Calculated properties

With SCAN, we obtain for Fe5Pb (P-3m1) (on the lattice of Fe5Ge) a density of states within about 0.2 eV of the Fermi level of 0.501 states/eV per atom, a spin polarisation near the Fermi level of -32.13 % and a largest spin moment on one atom of 2.594 μB. With GFN1-xTB (tight binding), we obtain for C8MoSi7 (P3m1, no. 156) a volume of 11.6 Å³ per atom.